LaY2Ga4 in Immm; r2SCAN; shear modulus of elasticity 53 GPa; modulus of elasticity in tension 128 GPa